{"formula": "Sb4O2S2TeSe", "sg": "Cm", "xc": "HSE06+D3(BJ)", "calculated band gap [eV]": 1.21}
{"formula": "tetragonal BiMgBaH", "sg": "P4/nmm, No. 129", "case": "(100) surface, 4.7 Å thick layer", "xc": "PBEsol", "calculated band gap [eV]": 1.20}
{"formula": "kotulskite (PdTe)", "sg": "P63/mmc", "case": "(10-10) surface, 10.8 Å film", "xc": "HSE03", "calculated band gap [eV]": 0.00, "observed": "bulk PdTe (NiAs type, P63/mmc): band gap = 0 eV (a metal, no gap)"}
{"formula": "rhombohedral Sn4NiCo", "sg": "R-3m, No. 166", "case": "(11-20) surface, 8.7 Å thick layer", "xc": "HSE06", "calculated band gap [eV]": 0.00}
{"formula": "tetragonal Sc4AsSe4", "sg": "I4/m, No. 87", "case": "(110) surface, 12.0 Å thick layer", "xc": "HSE06", "calculated band gap [eV]": 0.00}
{"formula": "monoclinic TaZr4S10", "sg": "C2/m, No. 12", "case": "2D slab, 2-layer", "xc": "r²SCAN", "calculated band gap [eV]": 0.00}
{"formula": "monoclinic Sn5S6", "sg": "C2/m, No. 12", "xc": "HSE06", "calculated band gap [eV]": 0.72}
{"formula": "rhombohedral CsO3Br", "sg": "R3m, No. 160", "case": "(11-20) surface, 6.4 Å thick layer", "xc": "MS1", "calculated band gap [eV]": 5.27}